Computed values

the gas-phase dissociative electron attachment e⁻ + PtOCl2 → PtCl2⁻ + O | PBE0-D3(BJ)//ωB97X-D3(BJ) (remark: not checked against measurements; a ground state's spin is unsure) | thermochemical threshold at 0 K -0.89 eV
gaseous ClO2, name: chlorine dioxide | ωB97X-D3(BJ) | harmonic vibrational frequency of mode 1 of 3 (ascending order) 484 1/cm | harmonic vibrational frequency of mode 2 of 3 (ascending order) 1055 1/cm | harmonic vibrational frequency of mode 3 of 3 (ascending order) 1211 1/cm
GaMe3 adsorbed on Si0.5Ge0.5(100)-(2×1), with one Cl on each dimer atom, coverage 0.82 per nm², intact | r2SCAN+rVV10 (remark: one random arrangement of the alloy; at best metastable, as a reacted form is lower in r2SCAN+rVV10) | deformation energy of the surface 0.01 eV | ΔE_def of the adsorbate 0.01 eV | interaction energy (E_int) of the distorted fragments, adsorbate and surface -0.41 eV | nonlocal dispersion contribution to the adsorption energy -0.24 eV
niobium silicide (NbSi2) (P6_422), (10-10) slab, outer planes as cut: Si2/Si/Nb2/Si at depths of 0.0/0.7/1.4/2.2 Å | r2SCAN+rVV10//rev-vdW-DF2 (remark: not checked against measurements) | surface energy γ (at mid-range chemical potentials) 2.3 J/m^2
the gas-phase dissociative electron attachment e⁻ + CdI2 → CdI + I⁻ | PBE0-D3(BJ)//ωB97X-D3(BJ) (remark: not checked against measurements) | thermochemical threshold at 0 K -0.10 eV
Pca2_1 ZrO2 (011) slab in vacuum (12 cation layers), 3 adsorbed H2O per face in a 38 Å² cell, negative face given 1 H⁺ taken from the positive face, polar direction c | r2SCAN on r2SCAN+rVV10 geometries (remark: not checked against measurements) | surface energy γ (mean of both faces, relative to the crystal and free H2O at 0 K) -0.1 J/m^2 | E − E_ref (ref.: bulk monoclinic P21/c with isolated H2O at 0 K) 24.7 meV per cation | relative energy of the parent bulk polymorph, referenced to bulk monoclinic P21/c 50.0 meV per cation
a shorted capacitor of tetragonal (P4mm) BaTiO3 (001) between TiC(001) electrodes, 16 cation planes thick, ending in TiO2 below and BaO above, rock-salt TiC strained to fit the film, abrupt single-domain model | RPBE on r2SCAN+rVV10 geometries (remark: not checked against measurements; the electrode is strained by up to 8.2%) | energy difference between the two polarisation directions (upward minus downward) 0.63 J/m^2
gas-phase oxidative addition MoCp2 + H2O → MoHCp2(OH) | transition-state theory with Eckart tunneling on r2SCAN-D4//ωB97X-D3(BJ) (remark: the same calculation in ωB97M-V missed its lab check on rates; needs a change of spin, so may be far slower; may be far slower at low pressure) | log10 of the singlet-channel high-pressure limiting rate coefficient in cm³ molecule⁻¹ s⁻¹ at 100 °C -18.6 | log10 of the singlet-channel high-pressure limiting rate coefficient in cm³ molecule⁻¹ s⁻¹ at 200 °C -17.7 | log10 of the singlet-channel high-pressure limiting rate coefficient in cm³ molecule⁻¹ s⁻¹ at 300 °C -17.0 | log10 of the singlet-channel high-pressure limiting rate coefficient in cm³ molecule⁻¹ s⁻¹ at 400 °C -16.5
SiH4* → SiH3* + H* on Mo(110) precovered with 6.2 Br/nm², slab area 1.12 × 10⁻¹⁴ cm² per cell | harmonic transition-state theory on optB88-vdW//rev-vdW-DF2 (remark: the same calculation in rev-vdW-DF2 missed its lab check on clean surfaces' barriers; an adsorbed state may be short-lived) | log10 kb (s⁻¹ per site, unit coverages) at 300 °C 5.7
beta-Si3N4, carbon interstitial, overall spin moment 1 μB when the defect charge is +3, 0 μB when it is +2, metastable arrangement when it is +2 | r²SCAN (remark: from an extrapolated curve; such values missed their lab check) | lattice relaxation energy in charge state +3, starting from the relaxed structure of charge state +2 1.51 eV | S (q = +3, from the q = +2 geometry) 22
reaction WO(OH)* + H* → WO* + H2O* on Si-terminated tetragonal WSi2(112) | rev-vdW-DF2 (remark: this method missed its lab check; the saddle is only one stage's, and another may be higher; DFT didn't follow the whole path) | E_act vs. separately adsorbed reactants 1.77 eV
breakdown of CHNH already adsorbed on tungsten (110) into CH* and NH* | RPBE//rev-vdW-DF2 (remark: not checked against measurements) | reaction energy at infinite separation of the adsorbed species -1.37 eV
a single H adatom on bare Si(100), with buckled dimers (p(2×2)) | HSE06//r2SCAN+rVV10 (remark: the same calculation in r2SCAN+rVV10 missed its lab check on barriers) | ΔE_hop, easy direction 1.902 eV | hopping diffusion barrier along the second easiest direction 2.013 eV
methyl-functionalized amorphous SiO2 (model of SiOCH) with 2.8 Si-CH3/nm² and 1.4 OH/nm², imidazole adsorbed, in-plane cell area 1.45 nm², pressure of the gas 10 Pa | transition-state theory on r2SCAN+rVV10 (remark: not checked against measurements; one patch of a glass that a learned potential made; the slab may have a lower form) | log10(equilibrium coverage) of the molecularly adsorbed species at 250 °C, as a fraction of sites and with reactions neglected -3.6
the aqueous oxidation of the Si-Si bond of Si(SiH3)2(OH)-SiH3 (a cluster model of silicon) by Br2, 3 further explicit waters, etchant at 1 mol/L, one-step oxidation | r2SCAN-D4/SMD//B3LYP-D4 (remark: this method missed its lab check; the change with temperature is unreliable) | log10 of the pseudo-first-order Eyring rate constant per bond in s⁻¹ at 80 °C and 1 mol/L etchant 5.1
normal In-O bond near the interface of a-Al2O3 on a-InGaZnO4, 3.3 Å into the amorphous InGaZnO4 from interface 2, total charge 0, reaction: In-O + H2O → In-OH + H-O | HISS + transition-state theory with a kT/h prefactor (remark: one path at one site in one model; may include a change elsewhere in the stack; not checked against measurements) | base-10 logarithm of the zero-point-corrected forward rate in s⁻¹ at 125 °C 8.0 | base-10 logarithm of the zero-point-corrected forward rate in s⁻¹ at 400 °C 10.2
polar orthorhombic (Pca21) ZrO2 with Gd on 6.25% of the cation sites and compensating vacancies on 1.56% of the O sites, (111) film at +1% biaxial strain, one quasi-random Zr30Gd2O63 cell, lowest unconstrained path found for polarization reversal in 32 formula units | HSE06 on r2SCAN+rVV10 geometries (remark: 4f levels left out) | theoretical bandgap energy (at the transition state) 5.4 eV
N adsorbed on free-standing single-layer 2H-WS2 | rev-vdW-DF2 (remark: the same atoms are lower as another defect; not checked against measurements) | neutral-state formation energy with gaseous N2 as the reference phase 3.90 eV
rutile phase of TiO2, (001)-oriented film under +3% epitaxial strain, I-4 symmetry, axes of the ideal rutile cell, a ≤ b | GGA-PBEsol (remark: the same calculation in r2SCAN+rVV10 missed its lab check; r2SCAN+rVV10 missed a lab check of how strain shifts anatase's soft mode; undoped rutile TiO2 comes out much too soft) | a-axis soft-mode frequency 115 1/cm | frequency of the b-polarised soft phonon 115 1/cm | polar soft-mode frequency ωSM along c 131 1/cm | Δε_soft/ε_ion along a 0.53 | proportion of the ionic dielectric response along b arising from the soft phonon 0.53 | soft-mode fraction of the ionic dielectric tensor component ε_ion,cc 0.27
gallium phosphide (GaP) (F-43m), substitutional As solute on the Ga site at a coherent (111) twin boundary, rotational twin, q = 0, referenced to the corresponding bulk site | HSE06 on r2SCAN geometries (VASP) (remark: not checked against measurements) | segregation energy E_seg (negative if favourable) in locally hexagonal stacking, 1.2 Å from the fault centre on the anion-face side -0.049 eV | site energy ΔE in a cubic stacking environment, 2.0 Å from the centre of the planar defect towards the cation-terminated face -0.129 eV
interstitial H in amorphous InGaZnO4, 168-atom sample no. 3 | HSE (remark: a learned potential made the glass; the activation energy is too high, to judge by measurements) | long-range diffusion barrier relative to the most stable site, q = +1 1.68 eV
the reaction CCHCC* → CHC* + C2* on Al/Co-terminated CoAl(110) | RPBE//rev-vdW-DF2 | ETS − EIS, with the adsorbed reactant as initial state 1.32 eV
the gas-phase dissociative ionization e⁻ + c-C4H6F2 → C4H5F2 (SMILES FC1(F)[CH]CC1) + H⁺ + 2 e⁻, parent molecule: 1,1-difluorocyclobutane | r2SCAN-D4//ωB97X-D3(BJ) | thermochemical threshold at 0 K 17.65 eV
Pca2_1 ZrO2:(Ga,Sc) with 3.12% Ga and 3.12% Sc on the cation sublattice and 1.56% charge-compensating V_O on the O sublattice, zero pressure, single Zr30GaScO63 SQS realization, uniform (no nucleation or domain walls) switching through the tetragonal phase | LDA (remark: not checked against measurements) | activation barrier for ferroelectric switching 38.5 meV per formula unit | end-point energy difference of the switching path (final minus initial) at fixed dopant arrangement 32.6 meV per formula unit | spontaneous polarization Ps (half the switched charge along c) 49.5 μC cm⁻²